Relaxed structures from a DFT study of interstitial O near the interface of amorphous HfO2 on amorphous InGaZnO4

They can include metastable forms and reference structures, such as a clean host or a free molecule. Learned potentials proposed many of the starting structures, and made any amorphous part.

A periodic cell (Ga40Hf80In40O321Zn40, charge -1, net moment 1 μB), relaxed in HSE06:
521
Lattice="11 11 0 -11 11 0 0 0 26.3517" pbc="T T T"
O -3.157 12.051 0.043
O 7.842 12.073 0.048
O -4.975 8.402 0.117
O 6.036 8.428 0.104
In 1.695 9.336 0.242
In -9.306 9.309 0.251
O 4.332 5.756 0.433
O 4.348 16.715 0.431
O -5.845 11.072 0.461
O 5.157 11.104 0.462
Ga 0.837 4.356 0.728
O -7.592 8.267 0.666
O 3.412 8.307 0.665
Ga 0.852 15.333 0.717
In -1.512 2.174 0.89
O -0.648 5.626 0.891
In -1.508 13.163 0.875
O -0.621 16.605 0.896
Zn -5.785 13.019 0.995
Zn 5.213 13.037 1.003
O 0.169 7.999 1.119
O 0.189 18.971 1.123
O -3.365 9.78 1.515
O 7.641 9.811 1.515
Zn -4.029 7.536 1.625
Zn 6.961 7.478 1.571
O -3.827 5.451 1.707
O -3.829 16.416 1.69
In -6.188 9.561 1.812
In 4.833 9.586 1.807
O 0.736 10.317 1.85
In -1.311 9.591 1.886
O -10.288 10.3 1.851
In -9.155 12.041 1.921
In 1.87 12.058 1.913
In -1.319 20.548 1.86
O 0.772 2.874 2.007
O 1.819 5.414 1.957
O 0.776 13.864 1.998
O 1.842 16.377 1.965
Zn -3.746 11.592 2.064
Zn 7.25 11.612 2.069
In 3.614 6.636 2.211
O -7.376 13.137 2.18
O 3.641 13.16 2.203
Ga -2.02 16.513 2.243
In 3.626 17.603 2.21
Ga -2.017 5.539 2.256
O -2.22 7.476 2.326
O -4.384 13.416 2.319
O 6.608 13.448 2.346
O -2.222 18.465 2.275
Ga 0.626 6.797 2.461
Ga 0.639 17.759 2.455
O -1.739 11.855 2.619
O -1.767 14.66 2.626
O -1.774 3.695 2.661
O 9.229 11.926 2.667
O -5.668 7.756 2.79
O 5.353 7.775 2.755
O -7.824 10.429 2.804
O 3.201 10.465 2.809
Zn 2.915 3.775 2.853
Zn 2.941 14.789 2.896
Zn -4.812 15.202 2.945
Zn 6.183 15.233 2.919
O 1.954 7.86 3.112
O 1.963 18.826 3.116
O 4.462 4.908 3.406
O -5.17 10.842 3.383
O 5.848 10.875 3.407
O 4.493 15.9 3.47
O -0.544 5.953 3.642
Ga -9.393 9.614 3.577
Ga 1.633 9.648 3.579
O -0.549 16.926 3.624
Zn -6.798 11.912 3.688
Zn 4.216 11.943 3.719
In 0.089 3.87 3.81
Zn -2.848 13.443 3.829
Zn 8.132 13.461 3.829
In 0.103 14.853 3.803
O -0.705 9.318 3.939
O -0.712 20.325 3.915
O -9.772 11.602 4.096
O 1.22 11.616 4.101
O 1.988 4.042 4.548
O -3.337 6.002 4.536
In -1.889 7.622 4.535
O -3.332 17.034 4.465
In -1.885 18.624 4.5
In -0.807 11.39 4.619
In 10.2 11.405 4.596
O 2 15.022 4.581
In 5.81 7.237 4.72
In -5.221 7.197 4.758
Ga -4.166 10.387 4.83
O 3.692 6.92 4.889
Ga 6.843 10.415 4.856
O -4.27 14.358 4.889
O -3.722 8.657 4.951
O 7.296 8.688 4.973
O 6.778 14.286 5.035
O 3.668 17.835 4.952
O -0.721 2.632 5.233
O -2.841 11.693 5.187
O 8.184 11.698 5.245
O -0.781 13.62 5.179
O -8.954 9.422 5.43
O 2.113 9.484 5.423
O -7.273 12.694 5.366
O 3.751 12.701 5.42
In 3.625 4.917 5.455
In 3.626 15.842 5.564
Ga -3.727 15.844 5.829
Ga -3.738 4.828 5.894
Zn -5.581 13.187 5.987
Ga -7.985 8.03 6.136
Ga 3.008 8.05 6.125
In -8.979 11.64 6.111
In 2.023 11.618 6.107
Zn 5.448 13.153 6.086
O 5.659 5.67 6.235
O -5.355 5.631 6.313
O -5.019 11.077 6.315
O 5.995 11.097 6.353
O -1.047 18.514 6.414
O -1.083 7.504 6.473
O -0.014 10.735 6.514
O -0.026 21.778 6.489
O -6.219 8.46 6.698
O 4.749 8.499 6.72
Zn 0.4 19.81 6.726
Zn 0.376 8.809 6.781
Ga -0.381 14.05 6.948
Ga -0.278 3.034 6.984
Ga -3.263 11.969 7.083
Ga 7.786 11.995 7.103
O -2.582 15.845 7.24
O 0.168 15.772 7.257
O 3.288 4.732 7.448
O 0.088 4.771 7.414
O -2.676 4.917 7.403
O 1.799 7.48 7.366
O 1.857 18.444 7.409
Ga -6.085 10.127 7.463
Ga 4.896 10.152 7.492
O -4.489 13.317 7.524
Ga -1.18 17.044 7.479
Ga -1.227 6.088 7.588
O 1.016 12.922 7.599
O 3.328 15.481 7.594
O 1.05 1.905 7.708
Zn -5.378 6.988 7.743
Zn 5.545 6.966 7.699
O -7.834 10.683 7.66
O -1.779 13.09 7.711
O 6.508 13.25 7.711
O -1.765 2.189 7.787
O 3.172 10.763 7.763
O -2.521 10.516 7.955
Zn 1.725 5.657 8.112
O 8.501 10.616 8.089
Zn 1.769 16.611 8.079
In -0.646 11.376 8.456
In 10.445 11.416 8.45
O 7.21 7.272 8.614
O -3.771 7.356 8.723
O 0.637 20.563 8.8
In -3.166 3.476 8.925
O 0.64 9.559 8.894
In -3.252 14.427 8.911
Ga 4.265 4.579 9.069
O -5.275 10.386 9.057
O 5.802 10.36 9.051
Zn 2.142 13.301 9.063
O 4.477 6.513 9.248
In 7.608 9.156 9.203
Ga -8.591 9.983 9.198
O -0.63 17.687 9.191
O -6.41 6.422 9.268
O -0.67 6.612 9.331
In -3.391 9.285 9.323
Ga 2.421 10.02 9.303
O -7.073 13.793 9.262
Ga 4.28 15.528 9.276
Zn 2.115 2.245 9.393
Zn -5.64 12.511 9.354
Zn 5.583 12.363 9.467
O 4 13.656 9.55
O -4.88 15.563 9.611
O -1.477 15 9.807
O -3.827 12.66 9.929
O -7.37 8.859 9.952
O 6.17 15.49 10.012
Ga -0.027 19.299 9.976
Ga -0.037 8.268 10.051
O 3.647 8.91 10.079
O 2.45 16.436 10.093
O 2.448 5.356 10.163
O -8.74 11.431 10.299
O 7.256 12.95 10.272
In 6.353 6.498 10.444
O 2.136 11.472 10.373
O 10.19 11.793 10.444
O -0.93 11.89 10.449
Ga 3.208 18.125 10.521
O -1.678 19.891 10.52
O -2.003 3.989 10.642
In -4.591 6.64 10.56
Ga 3.197 7.098 10.597
O -1.649 8.955 10.574
Ga -1.257 16.623 10.577
Ga -1.313 5.697 10.833
O 1.423 13.925 10.798
O -6.635 11.637 10.919
O 1.03 2.776 10.958
Ga -6.108 9.816 10.99
O 1.412 18.878 11.039
O 1.431 7.893 11.126
O 6.568 8.666 11.058
O -4.496 8.852 11.102
Ga 5.003 9.784 11.108
O 5.081 11.617 11.273
In 8.389 11.661 11.36
In -0.582 13.821 11.382
Zn 0.594 11.17 11.52
O -2.791 17.125 11.474
Ga 1.815 4.277 11.632
O -2.76 6.472 11.632
Zn -10.183 11.665 11.621
In -3.034 11.981 11.615
In 3.432 12.808 11.569
Zn 6.935 14.407 11.707
Ga 1.823 15.522 11.662
O 0.008 16.174 11.845
O 0.091 5.2 11.911
O 4.64 6.646 11.896
O -6.401 6.767 11.869
O 3.61 14.924 12.04
O 3.609 3.807 12.208
In -0.906 3.208 12.324
O -2.368 13.776 12.335
In -2.449 19.284 12.359
In -2.205 8.567 12.583
In -6.604 12.917 12.599
O 0.441 20.976 12.602
O 0.131 9.784 12.723
O 4.373 9.379 12.807
O -6.625 9.537 12.764
Zn -3.012 15.505 12.828
Ga 4.543 16.229 12.85
O 8.218 10.398 12.937
O 7.958 13.119 12.884
Ga 1.046 19.287 12.914
Ga 4.563 5.166 12.969
Ga 1.077 8.237 13.034
O -4.728 12.234 12.962
O 0.115 12.507 12.988
O -2.642 10.617 13.109
O -0.228 1.501 13.231
O 6.262 15.578 13.15
O -0.629 18.47 13.337
O -0.563 7.362 13.404
O 2.894 12.076 13.424
O -4.832 15.382 13.383
O 2.013 17.681 13.388
O 2.08 6.622 13.485
Zn 5.589 8.148 13.514
Zn -5.348 8.352 13.461
O -8.244 12.036 13.464
O 1.35 14.985 13.523
O 1.238 3.83 13.587
Zn -3.126 5.869 13.685
O 7.336 7.578 13.793
O -3.636 7.738 13.809
Zn 10.154 10.644 13.823
O -1.544 4.521 13.949
Zn -0.841 11.031 13.924
Hf 0.141 16.648 14.036
Hf 0.272 5.632 14.127
Zn -7.748 10.22 14.141
Zn 3.396 10.295 14.156
O -1.608 15.711 14.169
Hf 1.469 13.165 14.341
Hf 1.363 2.037 14.507
Hf 7.422 12.024 14.594
O 1.961 8.8 14.734
O 4.226 16.468 14.68
O 1.849 19.807 14.731
O 4.317 5.449 14.802
Hf -3.887 12.12 14.791
O 5.671 13.302 15.043
O -5.77 13.237 15.19
Hf 2.95 18.083 15.221
Hf 3.059 7.019 15.287
O -6.3 8.158 15.263
O 4.771 8.168 15.333
O 8.943 10.913 15.348
Hf 5.707 15.269 15.364
Zn -2.702 18.162 15.355
O 0.77 11.245 15.531
O -2.018 11.625 15.45
O -3.351 14.004 15.513
Hf -5.117 15.191 15.477
O -3.617 5.227 15.616
O -10.38 11.288 15.58
O 6.072 10.887 15.679
O 8.374 13.359 15.748
O 2.903 13.645 15.834
O 0.143 13.815 15.81
O 1.474 16.686 15.779
O 0.013 2.782 15.948
O 1.663 5.604 15.86
O -0.78 5.981 15.893
O -4.959 10.838 15.862
O -8.313 13.467 15.997
O -1.025 17.236 16.011
O -7.681 10.59 16.081
O 3.467 10.655 16.094
O -3.75 16.6 16.073
Hf -1.819 4.262 16.165
Hf -1.933 15.36 16.218
Hf 4.504 12.308 16.47
Hf -1.059 1.141 16.582
O 7.635 8.439 16.708
Hf 1.383 9.632 16.652
Hf -9.654 9.724 16.687
Hf -6.677 12.209 16.669
Hf -5.248 8.994 16.781
Hf 5.776 9.146 16.76
Hf -0.649 12.172 16.766
O -3.527 8.086 16.935
O 2.453 7.794 17.15
O -0.185 8.237 17.114
O 2.379 18.815 17.12
O -0.198 19.339 17.182
O 5.406 15.305 17.313
Hf 0.588 6.383 17.437
Hf 1.741 14.393 17.376
O -5.642 15.269 17.432
Hf 0.541 17.46 17.458
Hf 1.669 3.319 17.553
O -0.205 15.334 17.565
O -0.156 4.347 17.658
O -2.715 4.659 17.939
O -5.957 7.392 17.919
O 5.181 7.439 17.921
O -0.588 10.518 17.885
O 10.365 10.643 17.91
O 5.752 12.48 18.023
Hf -1.982 8.741 18.147
O -5.253 12.455 18.098
O -2.752 15.525 18.063
Hf -4.288 6.095 18.172
Hf -4.369 16.988 18.211
Hf -1.963 19.852 18.183
O -1.726 2.052 18.301
O 2.243 10.219 18.321
O 0.957 12.839 18.322
O -1.733 12.973 18.266
O 3.38 13.356 18.29
O -8.795 10.284 18.364
O -7.635 13.258 18.365
O -5.976 9.902 18.538
O 2.036 16.165 18.499
O 2.062 5.133 18.589
O 5.08 9.922 18.56
O -3.092 10.361 18.638
O 7.916 10.466 18.661
O 0.918 1.978 18.759
Hf -7.518 8.482 19.027
Hf 3.537 8.494 19.029
Hf 5.153 14.226 19.132
O -2.923 18.195 19.057
O -2.922 7.188 19.2
Hf -5.87 14.187 19.208
Hf -1.233 3.852 19.309
O -0.451 6.121 19.326
Hf -1.238 14.796 19.287
O -0.458 17.07 19.304
Hf 2.505 11.818 19.625
O -5.214 5.282 19.702
O 1.636 7.775 19.69
Hf -1.455 11.407 19.661
Hf 9.585 11.546 19.664
O 1.596 18.749 19.666
Hf -4.779 11.23 19.778
Hf 6.254 11.266 19.792
Hf -8.548 11.82 19.76
O -5.227 16.219 19.805
O -1.073 8.876 20.006
O -1.079 19.791 20.037
O -4.237 13.48 20.2
O 6.769 13.489 20.151
O 4.482 12.266 20.35
Hf 1.341 5.782 20.394
O -6.528 12.241 20.427
Hf 1.336 16.739 20.359
O -2.445 4.823 20.542
O 0.451 11.176 20.55
O -8.104 9.894 20.639
O 2.956 9.93 20.596
O -10.594 11.153 20.642
O 0.435 14.966 20.643
O -2.386 15.79 20.58
O -6.804 7.579 20.664
O 4.22 7.58 20.672
O -1.351 13.2 20.73
O -1.412 2.299 20.798
O 0.367 4.063 20.755
O -6.929 14.807 20.846
O 4.115 14.826 20.784
Hf -1.778 6.729 20.917
Hf -1.792 17.74 20.861
Hf 0.758 9.121 21.022
O -2.98 11.186 20.968
O 8.069 11.218 20.992
Hf 0.727 20.098 21.062
O 2.209 12.968 21.324
O 5.947 9.931 21.447
O -8.816 12.986 21.445
O -5.085 9.898 21.459
Hf 4.611 5.699 21.648
Hf 4.632 16.701 21.604
Hf -3.502 3.52 21.721
Hf -3.544 14.56 21.735
O 0.122 17.974 21.735
O 0.133 7.047 21.754
O -3.164 18.825 21.836
Hf 0.301 2.284 21.906
O -3.155 7.829 21.865
Hf 0.33 13.217 21.852
O 2.496 5.94 22.013
O 2.498 16.901 21.975
O -4.522 5.189 22.286
Hf -6.879 9.2 22.27
Hf 4.141 9.223 22.259
Hf 4.068 13.32 22.295
O -4.541 16.206 22.334
Hf -3.166 9.774 22.414
Hf 7.871 9.775 22.402
Hf -6.941 13.318 22.356
O 2.038 8.706 22.591
O -0.991 9.564 22.565
O 2.018 19.652 22.611
O -0.961 20.521 22.592
O 3.994 11.223 22.831
O -2.07 5.668 22.87
O -7.038 11.196 22.858
O -4.905 13.427 22.892
O 6.106 13.416 22.853
O -2.081 16.676 22.881
O -5.954 7.369 23.086
O 5.042 7.397 23.103
O -2.358 13.913 23.238
O 4.11 15.275 23.203
O -2.361 2.928 23.288
O 4.094 4.287 23.251
O 0.56 11.812 23.433
Hf 1.491 17.922 23.447
O 0.53 0.84 23.468
Hf 1.489 6.988 23.468
O 0.342 14.387 23.495
O 0.345 3.415 23.551
Hf -3.791 6.715 23.551
Hf -3.776 17.728 23.569
O -2.54 11.114 24.015
O 8.481 11.095 24.028
O -3.798 8.752 24.123
O 7.234 8.761 24.115
O -7.797 13.088 24.315
O 3.198 13.106 24.261
Hf -1.357 15.425 24.333
Hf -1.367 4.448 24.372
Hf -0.65 10.418 24.367
Hf 10.361 10.412 24.39
O -7.078 9.244 24.505
O 3.926 9.281 24.499
O 0.054 6.043 24.608
O -4.93 11.307 24.565
O 6.085 11.314 24.562
Hf -3.742 12.993 24.569
Hf 7.231 13.025 24.593
O 0.062 17.009 24.607
O 2.916 6.37 24.707
O 2.928 17.326 24.69
O -5.145 5.833 24.883
O 5.866 5.865 24.905
O 0.582 8.646 24.892
Hf -6.927 11.22 24.879
Hf 4.087 11.251 24.861
O 0.583 19.622 24.903
Hf 1.152 2.064 25.019
Hf 1.155 13.064 24.985
Hf 3.96 4.382 25.211
Hf 3.966 15.357 25.167
O -2.545 6.337 25.266
Hf -6.451 7.414 25.329
Hf 4.552 7.441 25.324
O -2.537 17.34 25.28
O -2.81 3.616 25.637
O -2.795 14.591 25.598
O 5.517 14.048 25.703
O -5.48 14.089 25.739
Hf -3.766 10.028 25.787
Hf 7.255 10.04 25.781
O -0.25 0.814 25.936
Hf -0.886 7.293 25.875
O -1.738 9.25 25.877
O -0.25 11.81 25.897
O -0.291 14.342 25.927
Hf -0.872 18.267 25.878
O -1.723 20.243 25.902
O -0.304 3.352 25.951
O 2.213 3.703 26.005
O 2.223 14.687 25.984
O -8.669 11.363 26.119
O 2.342 11.397 26.106
Zn -4.168 15.821 26.243
Zn -4.154 4.884 26.254
